First-principles data

r2SCAN meta-GGA predicts that Mg<sub>2</sub>GeO<sub>4</sub> (C2/m) has a crystallographic density D<sub>x</sub> of 4.462 g/cm3, an average distance from each atom to its closest neighbor of 1.904 Å, a cell parameter a of 10.36 Å, a b lattice parameter of 2.963 Å, a unit cell dimension c of 5.108 Å and a β (conventional cell) of 118.4 °. Measurements on Mg2GeO4 (olivine, Pnma) find a density of 4.04 g/cm³.
r2SCAN meta-GGA gives Ga<sub>2</sub>AlB<sub>2</sub>As<sub>5</sub> (R3m) (ordering with R3m symmetry, 10% of pairs unlike) a volume per atom of 19.1 Å^3/atom.
MACE-MPA-0 (machine-learned potential) gives NaSbO<sub>2</sub> (C2/c) a volume per atom of 16.1 Å^3/atom.
HSE06 hybrid DFT gives CaSc2O4 (Fd-3m) an E<sub>f</sub> of -3.55 eV per atom.
HSE06 hybrid DFT gives B<sub>7</sub>As<sub>3</sub>Sb<sub>4</sub> (R3) (biaxially strained by -3.6% in the (0001) plane, cell otherwise fixed) a calculated band gap E<sub>g</sub> of 1.23 eV.
DFT (PBEsol) gives PtAl<sub>4</sub>Pb (P4/mmm) a volume per atom of 20.3 Å^3/atom.
r2SCAN meta-GGA gives MoCo<sub>5</sub> (Cmmm) (-3% equibiaxial strain in (100)) a density of states within about 0.2 eV of the Fermi energy of 0.927 states/eV per atom, a spin polarization ratio near the Fermi energy of -31.22 %, a maximum local spin moment of 1.714 μB and an average in-plane stress (σ<sub>xx</sub> + σ<sub>yy</sub>)/2 (tensile > 0) of -8.647 GPa.
SG4 gives WN (Pnma) a density of states within about 0.2 eV of the Fermi energy of 0.399 states/eV per atom.
r2SCAN meta-GGA predicts that Ru<sub>4</sub>Ni (Immm) has a cell parameter a of 2.677 Å, a b lattice parameter of 3.707 Å, a unit cell dimension c of 13.17 Å, a crystallographic density D<sub>x</sub> of 11.77 g/cm3 and an average distance from each atom to its closest neighbor of 2.569 Å.
r2SCAN meta-GGA gives Ta4MoSe10 (Cm) (remark: doubtful: it includes the strain energy of another functional's geometry) an E<sub>f</sub> of -0.89 eV per atom.
vdW-DF gives SrSnP<sub>2</sub>O<sub>8</sub> (C2/m) an effective mass of electrons of 0.71 mₑ.
DFT (PBEsol) predicts that Sc<sub>6</sub>ZrSnO<sub>2</sub> (Cm) has a density of states within about 0.2 eV of the Fermi energy of 1.046 states/eV per atom, a Voigt–Reuss–Hill shear modulus of 42.61 GPa, a Young's modulus E in the Hill approximation of 110.4 GPa, a Hill-averaged Poisson ratio of 0.295, a polycrystalline longitudinal elastic wave velocity v<sub>l</sub> of 5.576 km s⁻¹ and a v<sub>t</sub> (polycrystal) of 3.005 km s⁻¹.
r²SCAN+D3(BJ) gives P2S3 (Pnma) a threshold energy for strong absorption (10 per micrometer) of 1.839 eV, a n at 193 nm of 1.626 and a 193 nm extinction coefficient of 1.822.
TASK predicts that Cu<sub>2</sub>CoAl<sub>2</sub> (I4/mmm) has a density of states within about 0.2 eV of the Fermi energy of 0.497 states/eV per atom, a spin polarization ratio near the Fermi energy of -53.28 % and a maximum local spin moment of 1.747 μB.
HSE06 hybrid DFT gives WFeIr<sub>2</sub> (P4/mmm) (using the NbFeIr<sub>2</sub> cell parameters) a magnetic moment of 0.55 μB per atom.
EAM (force field) gives PtNi<sub>4</sub> (Immm) a minimum optical phonon frequency ω<sub>min</sub> at the Γ point (imaginary modes negative) of 82.21 cm^-1.
optPBE-vdW predicts that half-Heusler HfIrSb (F-43m) has a volume per atom of 21.4 Å^3/atom.
r2SCAN meta-GGA gives Mg<sub>3</sub>S<sub>2</sub>Te (P6<sub>3</sub>mc) a bulk modulus B<sub>0</sub> of 50 GPa.
DFT (PBEsol) predicts that corundum-type V2O3 (R-3c) (+1% biaxial strain in the (11-20) plane, other dimensions held) (remark: doubtful) has a strain energy of 3.144 meV per atom and an average in-plane stress (σ<sub>xx</sub> + σ<sub>yy</sub>)/2 (tensile > 0) of 5.760 GPa.
r2SCAN meta-GGA predicts that YIrGe<sub>2</sub> (Cmcm) has a Debye temperature from elastic constants of 250.0 K.
optB88-vdW gives RbAgF<sub>6</sub> (R-3m) a calculated E<sub>g</sub>^dir of 1.018 eV.
PET-OMat-S (machine-learned potential) predicts that Mg<sub>4</sub>Pt<sub>2</sub>Ag (R-3m) has an E<sub>f</sub> of -0.62 eV per atom.
DFT (PBEsol) gives IrPtRh<sub>4</sub>Ni<sub>2</sub>Al<sub>8</sub> (Imm2) (-1.5% uniaxial deformation along [001]) a density of states within about 0.4 eV of the Fermi energy of 0.475 states/eV per atom, a strain energy of 2.179 meV per atom and an applied uniaxial stress (σ > 0 for tension) of -3.398 GPa.
r2SCAN meta-GGA predicts that Ag2AlGaS2Te2 (C2) has an E<sub>f</sub> of -0.55 eV per atom.
DFT-LDA gives Sn<sub>2</sub>TiSe<sub>6</sub> (P-31m) a density of states within about 0.2 eV of the Fermi energy of 0.443 states/eV per atom.
vdW-DF-cx gives VS2 (R3m) (on the lattice of TaS2) a magnetic moment of 0.25 μB per atom.
HSE06 hybrid DFT predicts that V<sub>4</sub>Pd (Fmmm) (at a pressure of 12 GPa) has a calculated band gap E<sub>g</sub> of 0.00 eV.
PET-OMat-S (machine-learned potential) predicts that VMn<sub>8</sub> (I4/mmm) has an elastic stiffness constant C<sub>11</sub> of 125.6 GPa, an elastic stiffness constant C<sub>12</sub> of 137.7 GPa, an elastic stiffness constant C<sub>13</sub> of 106.9 GPa, an elastic stiffness constant C<sub>33</sub> of 150.6 GPa and an elastic stiffness constant C<sub>44</sub> of 110.0 GPa.
MACE-MPA-0+D3(BJ) (machine-learned potential) gives As<sub>2</sub>Se<sub>3</sub> (P-3m1) a Voigt–Reuss–Hill shear modulus of 22.96 GPa, a Young's modulus E in the Hill approximation of 59.68 GPa, an elastic stiffness constant C<sub>11</sub> of 90.04 GPa, an elastic stiffness constant C<sub>12</sub> of 35.24 GPa, an elastic stiffness constant C<sub>13</sub> of 33.78 GPa and an elastic stiffness constant C<sub>33</sub> of 66.41 GPa. In experiments on As2Se3 (amorphous), the shear modulus is 6.87 GPa (glass, listed for glass transition range). In experiments on As2Se3 (amorphous, glass), the Young's modulus is 18.3 GPa.
HSE06 hybrid DFT predicts that rock-salt InSe (Fm-3m) (at a pressure of 1.5 GPa) has a calculated band gap E<sub>g</sub> of 0.00 eV. Experiment gives InSe (hexagonal) at ambient pressure a band gap of 1.32 eV (30 K).
HSE06 hybrid DFT gives SrPbHf2O6 (Pmma) (Pmma order with 33% unlike pairs) a median photon energy of the optical transitions of 8.540 eV.
MACE-MPA-0+D3(BJ) (machine-learned potential) gives MgZn2O3 (P3m1) an E<sub>f</sub> of -1.99 eV per atom.